DFT results

- NiAu2(110) slab (space group I4/mmm, tetragonal), film thickness 4.0 Å: DFT (PBEsol) density of states within about 0.2 eV of the Fermi level 1.508 states/eV per atom, spin polarisation near the Fermi level -71.07 %, largest spin moment on one atom 0.514 μB
- SrAu3Zn2 (space group P6/mmm): r2SCAN+SOC density of states within about 0.4 eV of the Fermi level 0.378 states/eV per atom
- MgZr2As2 (space group P4/mbm, tetragonal), Ti_Zr, 1 out of 12: r2SCAN meta-GGA density of states within about 0.4 eV of the Fermi level 0.467 states/eV per atom
- Na2Cu2CrTe4 (space group C2/m), (010) surface, 4.0 Å film: DFT-LDA density of states within about 0.2 eV of the Fermi level 0.321 states/eV per atom, spin polarisation near the Fermi level 96.77 %, largest spin moment on one atom 2.864 μB
- Y3Sb2Se (space group P-3m1), I substituting for Se, 1 in 4: TM (remark: doubtful: it includes the strain energy of another functional's geometry) substitution energy 1.97 eV
- CrIr2Rh (space group I-4m2), neutral Ir vacancy (site 1 of 2), 32-atom cell: r2SCAN meta-GGA density of states within about 0.4 eV of the Fermi level 0.950 states/eV per atom, spin polarisation near the Fermi level 15.95 %, largest spin moment on one atom 2.788 μB
- ZrSnS3Se (space group Pmn21, orthorhombic), sheet, 3-layer: HISS+SOC (remark: doubtful) ionization energy 7.04 eV
- B8 AlAs, Sn_Al, 1 out of 18: r2SCAN+SOC (remark: doubtful: it includes the strain energy of another functional's geometry) substitution energy 1.22 eV
- Ge3Si2C (space group Cm): r2SCAN meta-GGA reflectance at 589 nm 35.52 %, refractive index at 589 nm 3.923, extinction coefficient at 589 nm 0.319, refractive index at 193 nm 1.322, extinction coefficient at 193 nm 3.021
- NaVF4 (space group P21/c), (001) surface, 7.3 Å film: PET-OMat-S (machine-learned potential) surface energy 0.50 J/m2
- Ti4CoBi2 (space group I4/mcm), (101) surface, 4.4 Å film: DFT-LDA density of states within about 0.2 eV of the Fermi level 1.361 states/eV per atom
- Na2FeBr4 (space group Cmmm, orthorhombic), Te_Br (4-fold site), 1 out of 16: r2SCAN meta-GGA net spin moment of the cell 17 μB, largest spin moment on one atom 3.722 μB
- ordered Ga0.125Al0.875N (space group Amm2, orthorhombic): DFT-LDA theoretical widest gap near the Fermi level 3.021 eV, theoretical gap between filled and empty levels 3.021 eV
- WPt6Cu5 (space group Cmmm, orthorhombic): DFT (PBEsol) formation energy -0.19 eV/atom
- MnAu14Ge (space group Amm2, orthorhombic): HSE06 hybrid DFT density of states within about 0.4 eV of the Fermi level 0.297 states/eV per atom, spin polarisation near the Fermi level -1.54 %, largest spin moment on one atom 4.539 μB
- YCuO3 (space group Pnma): HSE06 hybrid DFT formation energy -2.06 eV/atom
- Co4CuGa5 (space group P4/mmm), (110) surface, 8.0 Å film: DFT (PBEsol) surface energy 1.53 J/m2
- RbEuS2 (space group R-3m, rhombohedral), Sb_S, 1 out of 14: HSE06 hybrid DFT density of states within about 0.4 eV of the Fermi level 0.346 states/eV per atom, spin polarisation near the Fermi level 100 %, net spin moment of the cell 47 μB, largest spin moment on one atom 6.859 μB
- Ir3Co, (100) film, about 8 Å thick, with Fe for the outermost Co: HSE06 hybrid DFT theoretical band gap 0.00 eV
- alpha-MoB2 (space group P6/mmm, hexagonal): WC density of states within about 0.4 eV of the Fermi level 0.500 states/eV per atom
- YSc3Al2N6 (space group Pm): r2SCAN meta-GGA (remark: doubtful: it includes the strain energy of another functional's geometry) energy of mixing from YSc5N6 and YAl5N6 in the P2/m structure 84.09 meV/atom
- InAlGa2As2P2 (space group Pm, monoclinic): WC volume 22.9 Å³/atom
- CdSnWO6 (space group P42nm), (100) surface, 9.7 Å film: r2SCAN+rVV10 electron affinity 5.19 eV
- Pd, W_Pd, 1 out of 27: AM05 (remark: doubtful: it includes the strain energy of another functional's geometry) substitution energy -1.47 eV